First-principles data

Calculations on In6Se7S [R3m] (far pair) with BEEF-vdW (remark: doubtful: it includes the strain energy of another functional's geometry) yield a pair interaction energy E_int (negative values indicate attraction) of 0.044 eV.
Calculations on the (101) surface plane of EuFe2Si2 [I4/mmm, #139] (thickness t = 3.6 Å) with PBEsol yield a magnetic moment of 2.00 μB/atom.
With TM, we obtain for the (100) surface of CsMgBi [P4/nmm] (10.0 Å film) an E_vac − E_VBM of 3.06 eV.
Calculations on Mo7W [P4/mmm, #123] with PBEsol yield a DOS within ~0.4 eV of EF of 0.655 states/eV per atom.
With HSE12s, we obtain for Au on the In site in InPd3 [Pm-3m, #221] (site fraction 1/8) a DOS within ~0.4 eV of EF of 0.473 states/eV per atom.
With vdW-DF2, we obtain for Nb3Si2 [P4/mbm, #127] a DOS within ~0.4 eV of EF of 0.605 states/eV per atom.
With r2SCAN, we obtain for a neutral vacancy on the Ru sublattice (14-fold site) in Al3CoNi2Ru2 [R3m, #160] (32-atom cell, chemical potentials of the pure elements) an E_form of 1.11 eV.
With HSE06, we obtain for the (11-20) surface of TiIr2RhAl4 [R-3m] (10.7 Å film) (remark: not the ground state; doubtful: it includes the strain energy of another functional's geometry) a surface energy of 1.76 J m⁻².
With PBEsol, we obtain for the (100) surface plane of Fe4Ge2Y [P42/mnm, #136] (thickness t = 10.7 Å) a mean nearest-neighbour (NN) spacing of 2.380 Å, a separation of the film's two opposite outermost atomic planes of 10.40 Å and a minimum interatomic distance of 2.232 Å.
Calculations on the (001) surface plane of O3VZn [P-1, #2] (thickness t = 10.0 Å) with HSE06 yield a computed E_gap of 3.05 eV.
Calculations on ClIK2 [P4/mmm, #123] with LDA yield a G_VRH of 8.75 GPa, a VRH Young's modulus of 22.66 GPa, an E_mix (ref. KCl and KI, both Fm-3m) of 60.09 meV per atom, a Poisson's ratio (Hill) of 0.295, a longitudinal wave velocity of the polycrystalline aggregate of 3.228 km s⁻¹ and a polycrystalline shear wave velocity of 1.741 km s⁻¹.
With r2SCAN, we obtain for La4N4PdPt [Cmmm, #65] (remark: doubtful: the gap is so narrow that the bands may be crossed or inverted) a computed E_gap of 0.12 eV.
Calculations on the (11-20) surface of Pt2NiGe4 [R-3m] (9.8 Å film) with r2SCAN (remark: doubtful: the cells may differ in a second way, such as a distortion that only some of them made, so their differences needn't come from the stated change) yield an electron work function of 4.87 eV.
Calculations on Pd on the Pt site in Co2Hf5Pt [Fmmm, #69] (site fraction 1/4) with BEEF-vdW yield a DOS within ~0.4 eV of EF of 1.088 states/eV per atom.
Calculations on a neutral vacancy on the Nb sublattice (site 1 of 2) in C2NbTaTi2 [P3m1, #156] (48-atom cell, chemical potentials of the pure elements) with r2SCAN+SOC (remark: doubtful: it includes the strain energy of another functional's geometry) yield an E_form of 5.30 eV.
With HSE06, we obtain for a nanosheet of As2F12Mn [P-1, #2] (2-layer) a magnetic moment of 0.33 μB/atom.
Calculations on a neutral vacancy on the La sublattice in InLaMgSr [F-43m, #216] (periodic cell with 32 atoms) with r2SCAN (remark: doubtful) yield a DOS within ~0.4 eV of EF of 0.586 states/eV per atom.
With AM05, we obtain for AlCo2Cu2Ta [Imm2, #44] (remark: doubtful: it includes the strain energy of another functional's geometry) an E_mix (ref. TaAlCo4 and TaAlCu4, both F-43m) of -2.838 meV per atom.
With LDA, we obtain for Sn on the P site (site 2 of 2) in orthorhombic CdP2 (site fraction 1/16) a ΔE_sub of 1.30 eV.
With PBEsol, we obtain for the (001) surface plane of Ba2Bi2Sn [Immm, #71] (thickness t = 5.1 Å) a DOS within ~0.2 eV of EF of 0.976 states/eV per atom.
With r2SCAN, we obtain for the (010) surface plane of N2OZr2 [C2/m, #12] (thickness t = 8.5 Å) a surface energy of 1.30 J m⁻².
Calculations on IrO12Sc6 [R-3, #148] with mBEEF (remark: doubtful: it includes the strain energy of another functional's geometry) yield a formation enthalpy of -3.17 eV/atom.
With r2SCAN, we obtain for the (100) surface plane of HgS2Tl4 [P-1, #2] (thickness t = 3.9 Å) a computed direct band gap of 1.614 eV.
Calculations on the (101) surface plane of AgZr5 [P4/mmm, #123] (thickness t = 9.2 Å) with r2SCAN yield a DOS within ~0.2 eV of EF of 1.094 states/eV per atom.